Simulation summary

Σ65 (810)[001] symmetric tilt grain boundary in fcc Cu / r2SCAN (remark: not checked against measurements; a lower structure may exist; may depend on the cell's size) / work of separation per unit area: 2.89 J m⁻²
Σ7 (111) twist grain boundary in fcc Al / RPBE (remark: not checked against measurements) / work of separation per unit area: 1.26 J m⁻²
the Σ27 (115)[1-10] symmetric tilt grain boundary in bcc W / r2SCAN (remark: not checked against measurements) / work of separation per unit area: 5.34 J m⁻²
Σ11(113)[1-10] symmetric tilt boundary in an fcc Ir bicrystal / r2SCAN (remark: not checked against measurements) / work of separation per unit area: 5.66 J m⁻²
Mo grain boundary (bcc, Σ25, symmetric tilt, rotation axis [001], plane (710)) / r2SCAN (remark: not checked against measurements) / work of separation per unit area: 5.18 J m⁻²
Σ17 (530)[001] symmetric tilt GB of CsCl-type IrAl / r2SCAN (remark: not checked against measurements) / work of separation per unit area: 3.16 J m⁻²
the Σ3 (11 11 -1)/(115)[1-10] asymmetric tilt grain boundary in fcc Rh / r2SCAN (remark: not checked against measurements; the cut leaves faces that lie above the crystal's plain ones) / work of separation per unit area: 4.63 J m⁻²
hcp Ru(0001) on both sides of 12.3 S atoms per nm², bottom-to-top order, close-packed directions parallel / RPBE (remark: the same calculation in r2SCAN missed its lab check; an idealized interface; a small or negative work is unsure) / W_sep,min: -0.02 J m⁻²
the Σ17 (223)[1-10] symmetric tilt grain boundary in fluorite CoSi2 / RPBE (remark: not checked against measurements; may include another fault beside the boundary; a lower structure may exist; the work of separation may be too high; may not be converged; may depend on the cell's size; the boundary is a wide layer) / work of separation per unit area: 2.06 J m⁻²
Σ33 (441)[1-10] symmetric tilt grain boundary in rock-salt TiN / r2SCAN (remark: not checked against measurements) / work of separation per unit area: 3.75 J m⁻²
(201) twin interface in beta-Ga2O3 / r2SCAN (remark: not checked against measurements; may depend on the cell's size) / work of separation per unit area: 1.98 J m⁻²
C11b MoSi2(110) homojunction with an interfacial carbon coverage of 11.3 atoms/nm², bottom-to-top order, close-packed directions parallel / r2SCAN (remark: this method missed its lab check; an idealized interface; the parted faces rebuild; a lower structure may exist) / W_sep,min: 2.66 J m⁻²
the Σ83 (119)[1-10] symmetric tilt grain boundary in diamond-cubic Si / PBEsol (remark: not checked against measurements; a lower structure may exist; may depend on the cell's size) / work of separation per unit area: 2.31 J m⁻²
the Σ3 (110) twist grain boundary in rock-salt ZrN / PBEsol (remark: not checked against measurements) / work of separation per unit area: 3.02 J m⁻²
CsCl-type RuAl(110) / N (3.2 atoms/nm²) / CsCl-type RuAl(110) stack, bottom-to-top order, close-packed directions parallel / PBEsol (remark: the same calculation in r2SCAN missed its lab check; an idealized interface; a lower structure may exist) / W_sep,min: 4.36 J m⁻²
the Σ7 (321)[-111] symmetric tilt grain boundary in fluorite NiSi2 / r2SCAN (remark: not checked against measurements) / work of separation per unit area: 1.78 J m⁻²
Σ7 (111) twist grain boundary in fcc Ag / RPBE (remark: not checked against measurements) / work of separation per unit area: 0.94 J m⁻²
Σ5 (310)[001] symmetric tilt grain boundary in bcc Ta / RPBE (remark: not checked against measurements; may depend on the cell's size) / work of separation per unit area: 3.64 J m⁻²